First-principles data

[DFT-HSE06] TiMo2(10-10) surface (space group P-3m1, trigonal), 7.6 Å thick layer: work function = 3.9 eV
[DFT-PBEsol] Ca2Cu3O5(1 0 0) surface (space group Cmmm, orthorhombic), 7.7 Å thick layer: work function = 4.6 eV
[DFT-PBEsol] Ta2Se3(1 1 0) surface (space group P2_1/m, monoclinic), 11.9 Å thick layer: work function = 3.5 eV
[DFT-HSE06] Y3Ru2Zn(1 1 0) surface (space group P4/mmm, tetragonal), 9.6 Å thick layer: work function = 3.5 eV
[DFT-HSE06] LaIrIn4(0 0 1) surface (space group Pmma, orthorhombic), 22.3 Å thick layer: work function = 3.4 eV
[DFT-r2SCAN] SrZrPd2(1 1 0) surface (space group P4/mmm, tetragonal), 9.6 Å thick layer: work function = 2.9 eV
[HISS] NbW2Mo4(1 1 0) surface (space group I4mm, tetragonal), 11.1 Å thick layer: work function = 4.7 eV
[DFT-HSE06] Zr3O, (10-10) film, about 8 Å thick, with S for the outermost O (remark: doubtful: this k-mesh is coarse for a metal): work function = 3.2 eV
[GAM] BaMgAg2In (space group I-4m2), (100) surface, 6.8 Å film: work function = 3.1 eV
[DFT (LDA)] Ta4Al2CN(11-20) surface (space group P-3m1, trigonal), 7.5 Å thick layer: work function = 3.7 eV
[DFT-r2SCAN] Zr4NiP(1 0 1) surface (space group P4/mcc, tetragonal), 4.1 Å thick layer: work function = 3.5 eV
[DFT-HSE06] YPt2In(0 1 0) surface (space group P2_1/m, monoclinic), 10.9 Å thick layer: work function = 4.1 eV
[TASK] Ti3Zn2O, (001) film, about 8 Å thick (on the ordered crystal's own axes): work function = 3.2 eV
[DFT (LDA)] NiCu4Al2(11-20) surface (space group R3m, rhombohedral), 4.0 Å thick layer: work function = 4.4 eV
[optPBE-vdW] MnAlSi (space group I4mm), (110) surface, 10.6 Å film: work function = 4.5 eV
[DFT-HSE06] TaNi2Al5(1 0 0) surface (space group I4/mmm, tetragonal), 3.9 Å thick layer: work function = 4.4 eV
[HSEsol] InSb2Se (space group R3m, rhombohedral), free-standing 2D crystal, 2 monolayers (remark: doubtful): work function = 5.4 eV
[SCAN+rVV10] CaCu2Al, (11-20) surface slab, approximately 10 Å thick: work function = 3.9 eV
[PBEsol+SOC] UMn4P2(0 0 1) surface (space group P4_2/mnm, tetragonal), 5.4 Å thick layer (remark: doubtful): work function = 3.9 eV
[DFT-PBEsol] SrCa2Zn2, (100) surface slab, around 9 Å in thickness, indices relative to the ordered structure's axes: work function = 2.9 eV
[AM05] In6Ga2TeSe7, neutral In vacancy (site 3 of 6) in a sheet, 32-atom cell: work function = 5.3 eV
[DFT-PBEsol] AuCu3In(1 0 0) surface (space group Imma, orthorhombic), 8.2 Å thick layer: work function = 4.6 eV
[DFT-HSE06] Zr2CoGe(0 0 1) surface (space group P2_1/m, monoclinic), 20.6 Å thick layer: work function = 2.9 eV
[mBEEF] AgCu7, (100) film, about 7 Å thick (remark: doubtful): work function = 4.4 eV